Simulation summary

orthorhombic Sb2Se3, titanium dopant on an antimony site (TiSb), 4c Wyckoff site, 5 Se neighbors, mean distance 2.84 Å | G0W0@r2SCAN + r2SCAN+rVV10 relaxation energies (remark: a lower state may be missing; less sure for a partly filled d or f shell; not converged with the cell's size; not checked against measurements) | donor level (+/0) above Ev 1.23 eV
clean Co(0001), surface Co atom (bonded to 9 Co, and to C of the adsorbate; 0.1 Å above the adsorbate-free surface's top heavy atom; one of 3 alike) beside reacted CF2 (split into CF (on Co) and F (on Co)), at a coverage of 1.19/nm² | r2SCAN ΔSCF on r2SCAN+rVV10 geometries (remark: its lab check passed, but had no case like this; other products may be lower; about the mean of a spin-split line) | Co 2p3/2 core-level shift with respect to the substrate line 0.01 eV | initial-state term of ΔEB(Co 2p3/2) relative to the substrate line -0.01 eV | final-state (screening) contribution to the Co 2p3/2 binding energy shift from the substrate line 0.02 eV
diamond (C), palladium substitutional (PdC), charge -2, spin 1, about C3v symmetry, nucleus: C with 4 C at 1.52 to 1.55 Å, 4.0 Å from the atom with the most spin, mean of 3 alike | r2SCAN on HSE06 geometries | Voronoi spin population of the atom 0.017 electrons
clean (111) surface of silicon in its 2×2 adatom reconstruction, reaction PH2C(CH3)3(g) → PH2* + C(CH3)3* (dissociative adsorption; PH2 goes to the Si rest atom and C(CH3)3 to the Si adatom) at an adatom and the nearest rest atom (bare Si and bare Si), lateral cell area of 1.54 nm² | RPBE//r2SCAN+rVV10 (remark: not checked against measurements; the surface has already gained unpaired spins) | adsorption energy prior to reaction, negative for binding -0.15 eV
beta-Ga2O3 (C2/m), Pb on Ga's site, on the Ga site with 6 O neighbours at a mean 2.00 Å, net spin 0 μB at charge +1 and 1 μB at charge 0 | r2SCAN (remark: one charge is never the lowest (negative U); the host also self-traps holes; such barriers missed their lab check, and real ones can be far lower) | classical hole capture barrier at charge 0 from the configuration coordinate diagram 0.47 eV
clean Mo(110), C atom (bonded to 3 C and O) of intact adsorbed tBuOH, at a coverage of 0.89/nm² | r2SCAN+rVV10 | shortest C–C bond length 1.51 Å | largest bonded C–C distance 1.52 Å | interatomic distance between bonded C and O atoms 1.51 Å | height h above the top non-H atom of the adsorbate-free slab 3.3 Å
O(2×2)/Ru(0001) surface with hcp-site O at 1/4 ML coverage, C atom (bonded to 3 H and Pt, and to Ru of the surface) of intact adsorbed Pt(MeCp)Me3, at a coverage of 0.99/nm² | PBEsol ΔSCF on r2SCAN+rVV10 geometries (remark: not checked against measurements; partly dissociated, with a bond stretched by over 18%) | C 1s XPS chemical shift vs. C bonded to 3 H and Pt in gas-phase (MeCp)PtMe3 (adsorbate-free surface work function added) -0.70 eV
gas-phase reaction of MoO2F2 with (CH3)2NNH2 giving MoO2(CH3N(CH3)NH)F and HF | transition-state theory with Eckart tunneling on PW6B95-D3(BJ)//ωB97X-D3(BJ) (remark: the same calculation in ωB97M-V missed its lab check on rates) | common logarithm of the high-pressure limiting rate coefficient in cm³ molecule⁻¹ s⁻¹ at 100 °C -16.0 | common logarithm of the high-pressure limiting rate coefficient in cm³ molecule⁻¹ s⁻¹ at 200 °C -15.9 | common logarithm of the high-pressure limiting rate coefficient in cm³ molecule⁻¹ s⁻¹ at 300 °C -15.8 | common logarithm of the high-pressure limiting rate coefficient in cm³ molecule⁻¹ s⁻¹ at 400 °C -15.7
I/TiN(100) with 2.8 I atoms nm⁻² adsorbed on the originally clean surface, A = 0.71 nm² per surface cell | r2SCAN+rVV10 | vacuum level relative to the Fermi level 5.41 eV | Δφ vs. the unmodified surface 2.61 eV
HfO2 (Pca21), F on O's site next to a vacancy of O, charge 0, spin 1/2, on the O site with 3 Hf at a mean 2.10 Å and the O site with 4 Hf at a mean 2.18 Å, about C1 symmetry, nucleus: Hf with 5 O at 2.05 to 2.33 Å and 1 F at 2.33 Å, with the most spin | r2SCAN on HSE06 geometries (remark: hardly checked against measurements for such a metal; the electron may be partly the host's own; the orbital term is left out, and may be large; the isotropic part lacks core polarization) | isotropic hyperfine coupling constant of ¹⁷⁷Hf -8.14 MHz | ¹⁷⁷Hf anisotropic hyperfine parameter b (A∥ = a + 2b) -4.03 MHz
substitutional C on an O site with added H near the amorphous Al2O3/amorphous InGaZnO4 interface, a-InGaZnO4 side of interface 2, d = 0.1 Å | r2SCAN (remark: one site in one model; includes a wider rearrangement of the stack; an unsure charge correction; its depth differs with its charge; not checked against measurements) | binding energy Eb referenced to an isolated H atom, positive for a bound state, with the defect charge unchanged at +4 1.82 eV | binding energy Eb referenced to an isolated H atom, positive for a bound state, with the defect charge unchanged at +2 2.89 eV
Sc solute at the fcc Cu Σ5 (001) twist boundary, GB solute coverage = 1.56 atoms nm⁻² | r2SCAN (remark: this method missed its lab check) | energy change on moving the solute from its most stable bulk Cu site to the most stable segregation site (negative if bound) -0.70 eV
Al_Si substitutional defect at the (111) twin boundary of MnP-type NiSi, GB solute coverage = 0.88 atoms nm⁻² | PBEsol + Landauer transport (remark: the same calculation in r2SCAN missed its lab check on pure metals' clean boundaries; the solute hardly binds there; the solute's site lies off the boundary plane; may not be converged) | RA_doped − RA_clean -0.010 fΩ m² | resistance–area product (RA) 1.47 fΩ m² | mean electron reflectance 47.7 % | Landauer conductance divided by cross-sectional area 0.3252 ×10¹⁵ S/m²
hydroxylated α-cristobalite SiO2(101) with 4.9 single silanols per nm², reaction O-AlMeCl* + OH → O-AlCl(OH)* + Me (ligand's substitution by a radical; following O-H* + AlMe2Cl → O-AlMeCl* + CH4; the grafted Al is bonded to one O and one OH of the surface), lateral cell area of 1.63 nm² | rev-vdW-DF2//r2SCAN+rVV10 (remark: not checked against measurements) | reaction energy ΔE, separated reactants → separated products -1.95 eV | reaction energy at the most stable site found, from separated reactants to separated products -2.13 eV | reaction energy excluding product desorption (separated reactants to adsorbed products) -2.07 eV | ΔE_des of the gaseous product 0.12 eV
RuTi (Pm-3m), antimony diffusing by the vacancy mechanism, Ti sublattice, paired with V_Ti, rich limits at the elemental references or the onset of spontaneous vacancy formation, other compounds not considered | PBEsol on r2SCAN geometries (remark: the same calculation in r2SCAN missed its lab check; diffusion in real samples may be far faster) | Ea for diffusion, equilibrium cv, Ru-rich 4.67 eV | Ea for diffusion, equilibrium cv, Ti-rich 6.17 eV
hydroxylated α-Al2O3(0001) (15.3 bridging OH/nm²), band of the antisymmetric Ru-C stretch of CH bonded to two C and Ru (2 modes per cell) at the reacting site after the step O-H* + RuCp2 → O-Ru(C5H5)* + CpH, A_cell = 1.4 nm² | r2SCAN+rVV10 (remark: such values missed their lab check in r2SCAN+rVV10; the product may have lower forms; less sure, as it couples to atoms that were held) | intensity-weighted mean harmonic frequency 451 cm⁻¹ | harmonic frequency with H replaced by D 428 cm⁻¹